Simulation summary

With rev-vdW-DF2, we obtain for a nanosheet of SnMgTiTe4 (R3m) (1 layer thick) (remark: doubtful) a work function of 5.08 eV.
Calculations on the (010) surface of monoclinic copper(II) fluoride (9.3 Å thick layer) with PBE (remark: doubtful) yield a work function of 7.36 eV.
Calculations on a nanosheet of 1T-titanium diselenide (P-3m1) (thickness of 4 layers) with PBE+D3(BJ) yield a work function of 5.35 eV.
Calculations on the (001) surface of CrB-type nickel monoboride (5.9 Å thick layer) with PBE yield a work function of 5.08 eV.